First-principles data

transition-state theory with Eckart tunneling on PBE0-D3(BJ)//ωB97X-D3(BJ) run on reaction of Al(CH3)F2 with HF to form AlF3 and CH4 in the gas phase (remark: the same calculation in ωB97M-V missed its lab check on rates; overstated, as the saddle lies below the reactants) finished: base-10 logarithm of the limiting high-pressure rate constant k∞ in cm³ molecule⁻¹ s⁻¹ at 100 °C = -10.0, base-10 logarithm of the limiting high-pressure rate constant k∞ in cm³ molecule⁻¹ s⁻¹ at 200 °C = -10.6, base-10 logarithm of the limiting high-pressure rate constant k∞ in cm³ molecule⁻¹ s⁻¹ at 300 °C = -11.0, base-10 logarithm of the limiting high-pressure rate constant k∞ in cm³ molecule⁻¹ s⁻¹ at 400 °C = -11.2
transition-state theory with Eckart tunneling on PBE0-D3(BJ)//ωB97X-D3(BJ) run on reaction of SiF4 with (CH3)2NNH2 to form SiF3NHN(CH3)2 and HF in the gas phase (remark: the same calculation in ωB97M-V missed its lab check on rates) finished: base-10 logarithm of the limiting high-pressure rate constant k∞ in cm³ molecule⁻¹ s⁻¹ at 100 °C = -27.8, base-10 logarithm of the limiting high-pressure rate constant k∞ in cm³ molecule⁻¹ s⁻¹ at 200 °C = -25.0, base-10 logarithm of the limiting high-pressure rate constant k∞ in cm³ molecule⁻¹ s⁻¹ at 300 °C = -23.1, base-10 logarithm of the limiting high-pressure rate constant k∞ in cm³ molecule⁻¹ s⁻¹ at 400 °C = -21.8
transition-state theory with Eckart tunneling on r2SCAN-D4//ωB97X-D3(BJ) run on gas-phase reaction Mo(CH2CHCH2)Cp(CO)2 + AlH(CH3)2 → MoHCp(CO)2 + Al(CH2CHCH2)(CH3)2 (remark: not checked against measurements) finished: base-10 logarithm of the limiting high-pressure rate constant k∞ in cm³ molecule⁻¹ s⁻¹ at 100 °C = -26.0, base-10 logarithm of the limiting high-pressure rate constant k∞ in cm³ molecule⁻¹ s⁻¹ at 200 °C = -22.7, base-10 logarithm of the limiting high-pressure rate constant k∞ in cm³ molecule⁻¹ s⁻¹ at 300 °C = -21.3, base-10 logarithm of the limiting high-pressure rate constant k∞ in cm³ molecule⁻¹ s⁻¹ at 400 °C = -20.4
transition-state theory with Eckart tunneling on ωB97M-V//ωB97X-D3(BJ) run on exchange reaction HfH3F(g) + SiH4(g) → HfH4(g) + SiH3F(g) (remark: not checked against measurements) finished: base-10 logarithm of the limiting high-pressure rate constant k∞ in cm³ molecule⁻¹ s⁻¹ at 100 °C = -27.7, base-10 logarithm of the limiting high-pressure rate constant k∞ in cm³ molecule⁻¹ s⁻¹ at 200 °C = -24.2, base-10 logarithm of the limiting high-pressure rate constant k∞ in cm³ molecule⁻¹ s⁻¹ at 300 °C = -22.0, base-10 logarithm of the limiting high-pressure rate constant k∞ in cm³ molecule⁻¹ s⁻¹ at 400 °C = -20.5
transition-state theory with Eckart tunneling on ωB97M-V//ωB97X-D3(BJ) run on the gas-phase reaction CoCp(CO)2 + Si(OH)(OSiH3)3 → Co(OH)(CO)2 + Si(OSiH3)3(cyclo[CHCHCHCHCH]), second reactant: a molecular model of a lone silanol; surface modeled: silica (remark: not checked against measurements; another of the model's groups binds in the highest saddle, which may lie too low; needs a change of spin, so may be far slower; another path, which needs no crossing of spins, may set the rate) finished: log10 k (k in cm³ molecule⁻¹ s⁻¹, 100 °C, triplet path, high-pressure limit) = -38.4, log10 k (k in cm³ molecule⁻¹ s⁻¹, 200 °C, triplet path, high-pressure limit) = -32.9, log10 k (k in cm³ molecule⁻¹ s⁻¹, 300 °C, triplet path, high-pressure limit) = -30.0, log10 k (k in cm³ molecule⁻¹ s⁻¹, 400 °C, triplet path, high-pressure limit) = -27.9
transition-state theory with Eckart tunneling on CCSD(T)//ωB97X-D3(BJ) run on the gas-phase protolysis Rh(CH2CHCH2)(CO)2 + CH3SH → Rh(CH3S)(CO)2 + CH3CHCH2 (remark: the same calculation in ωB97M-V missed its lab check on rates; its basis overbinds saddles with such heavy atoms, so the barrier is probably too low) finished: base-10 logarithm of the limiting high-pressure rate constant k∞ in cm³ molecule⁻¹ s⁻¹ at 100 °C = -20.7, base-10 logarithm of the limiting high-pressure rate constant k∞ in cm³ molecule⁻¹ s⁻¹ at 200 °C = -19.5, base-10 logarithm of the limiting high-pressure rate constant k∞ in cm³ molecule⁻¹ s⁻¹ at 300 °C = -18.7, base-10 logarithm of the limiting high-pressure rate constant k∞ in cm³ molecule⁻¹ s⁻¹ at 400 °C = -18.0
transition-state theory with Eckart tunneling on r2SCAN-D4//ωB97X-D3(BJ) run on the gas-phase ligand exchange Ir(Me-amd)(CO)2 + Al(CH3)3 → Ir(CH3)(CO)2 + Al(Me-amd)(CH3)2, Me-amd: N,N'-dimethylacetamidinate (remark: not checked against measurements; one step's saddle wasn't found in DFT; overstated, as the saddle lies below the reactants; the pair may be trapped as a complex) finished: base-10 logarithm of the limiting high-pressure rate constant k∞ in cm³ molecule⁻¹ s⁻¹ at 100 °C = -13.4, base-10 logarithm of the limiting high-pressure rate constant k∞ in cm³ molecule⁻¹ s⁻¹ at 200 °C = -13.8, base-10 logarithm of the limiting high-pressure rate constant k∞ in cm³ molecule⁻¹ s⁻¹ at 300 °C = -14.2, base-10 logarithm of the limiting high-pressure rate constant k∞ in cm³ molecule⁻¹ s⁻¹ at 400 °C = -14.4
transition-state theory with Eckart tunneling on r2SCAN-D4//ωB97X-D3(BJ) run on ligand-exchange reaction SiH2F2 + SiH4 → SiH3F + SiH3F in the gas phase (remark: not checked against measurements) finished: base-10 logarithm of the limiting high-pressure rate constant k∞ in cm³ molecule⁻¹ s⁻¹ at 100 °C = -35.5, base-10 logarithm of the limiting high-pressure rate constant k∞ in cm³ molecule⁻¹ s⁻¹ at 200 °C = -30.7, base-10 logarithm of the limiting high-pressure rate constant k∞ in cm³ molecule⁻¹ s⁻¹ at 300 °C = -27.5, base-10 logarithm of the limiting high-pressure rate constant k∞ in cm³ molecule⁻¹ s⁻¹ at 400 °C = -25.3
transition-state theory with Eckart tunneling on PBE0-D3(BJ)//ωB97X-D3(BJ) run on exchange reaction WOF4(g) + In(CH3)3(g) → WO(CH3)F3(g) + In(CH3)2F(g) (remark: not checked against measurements) finished: base-10 logarithm of the limiting high-pressure rate constant k∞ in cm³ molecule⁻¹ s⁻¹ at 100 °C = -17.7, base-10 logarithm of the limiting high-pressure rate constant k∞ in cm³ molecule⁻¹ s⁻¹ at 200 °C = -17.1, base-10 logarithm of the limiting high-pressure rate constant k∞ in cm³ molecule⁻¹ s⁻¹ at 300 °C = -16.7, base-10 logarithm of the limiting high-pressure rate constant k∞ in cm³ molecule⁻¹ s⁻¹ at 400 °C = -16.4
transition-state theory with Eckart tunneling on PBE0-D3(BJ)//ωB97X-D3(BJ) run on reaction of HfCl3I with HI to form HfCl2I2 and HCl in the gas phase (remark: the same calculation in ωB97M-V missed its lab check on rates) finished: base-10 logarithm of the limiting high-pressure rate constant k∞ in cm³ molecule⁻¹ s⁻¹ at 100 °C = -16.9, base-10 logarithm of the limiting high-pressure rate constant k∞ in cm³ molecule⁻¹ s⁻¹ at 200 °C = -16.1, base-10 logarithm of the limiting high-pressure rate constant k∞ in cm³ molecule⁻¹ s⁻¹ at 300 °C = -15.5, base-10 logarithm of the limiting high-pressure rate constant k∞ in cm³ molecule⁻¹ s⁻¹ at 400 °C = -15.1
transition-state theory with Eckart tunneling on PBE0-D3(BJ)//ωB97X-D3(BJ) run on gas-phase formation of Ni(SiCl3)Cl and SiCl4 from NiCl2 and Si2Cl6 by silylation (remark: not checked against measurements; needs a change of spin, so may be far slower) finished: log10 k (k in cm³ molecule⁻¹ s⁻¹, 100 °C, triplet path, high-pressure limit) = -24.0, log10 k (k in cm³ molecule⁻¹ s⁻¹, 200 °C, triplet path, high-pressure limit) = -21.9, log10 k (k in cm³ molecule⁻¹ s⁻¹, 300 °C, triplet path, high-pressure limit) = -20.5, log10 k (k in cm³ molecule⁻¹ s⁻¹, 400 °C, triplet path, high-pressure limit) = -19.4
transition-state theory with Eckart tunneling on r2SCAN-D4//ωB97X-D3(BJ) run on the gas-phase protolysis MoO2BrI + HI → MoO2I2 + HBr (remark: the same calculation in ωB97M-V missed its lab check on rates) finished: base-10 logarithm of the limiting high-pressure rate constant k∞ in cm³ molecule⁻¹ s⁻¹ at 100 °C = -20.5, base-10 logarithm of the limiting high-pressure rate constant k∞ in cm³ molecule⁻¹ s⁻¹ at 200 °C = -19.0, base-10 logarithm of the limiting high-pressure rate constant k∞ in cm³ molecule⁻¹ s⁻¹ at 300 °C = -18.0, base-10 logarithm of the limiting high-pressure rate constant k∞ in cm³ molecule⁻¹ s⁻¹ at 400 °C = -17.3
transition-state theory with Eckart tunneling on PW6B95-D3(BJ)//ωB97X-D3(BJ) run on reaction of GeH4 with PH3 to form GeH3PH2 and H2 in the gas phase (remark: the same calculation in ωB97M-V missed its lab check on rates) finished: base-10 logarithm of the limiting high-pressure rate constant k∞ in cm³ molecule⁻¹ s⁻¹ at 100 °C = -45.3, base-10 logarithm of the limiting high-pressure rate constant k∞ in cm³ molecule⁻¹ s⁻¹ at 200 °C = -38.6, base-10 logarithm of the limiting high-pressure rate constant k∞ in cm³ molecule⁻¹ s⁻¹ at 300 °C = -34.0, base-10 logarithm of the limiting high-pressure rate constant k∞ in cm³ molecule⁻¹ s⁻¹ at 400 °C = -30.7
transition-state theory with Eckart tunneling on PW6B95-D3(BJ)//ωB97X-D3(BJ) run on addition reaction RuOF4 + HBr → Ru(OH)BrF4 in the gas phase (remark: not checked against measurements; spin-contaminated; part of the path wasn't followed, so the barrier may be higher; needs a change of spin, so may be far slower; another path, which needs no crossing of spins, may set the rate; a far lower saddle may exist; may be far slower at low pressure) finished: log10 k (k in cm³ molecule⁻¹ s⁻¹, 100 °C, triplet path, high-pressure limit) = -27.8, log10 k (k in cm³ molecule⁻¹ s⁻¹, 200 °C, triplet path, high-pressure limit) = -24.5, log10 k (k in cm³ molecule⁻¹ s⁻¹, 300 °C, triplet path, high-pressure limit) = -22.3, log10 k (k in cm³ molecule⁻¹ s⁻¹, 400 °C, triplet path, high-pressure limit) = -20.7